DFT results

InAlO3 (space group P63/mmc) | PBE0 | theoretical widest gap near the Fermi level 4.534 eV | theoretical gap between filled and empty levels 4.534 eV
Rh2O3 (space group R-3c), Ni substituting for Rh, 1 in 16 | GGA-PBEsol | theoretical widest gap near the Fermi level 0.355 eV | theoretical gap between filled and empty levels 0.000 eV; vs experiment: undoped Rh2O3 (corundum, R-3c): optical gap = 1.22 eV (298 K, indirect, reflectance)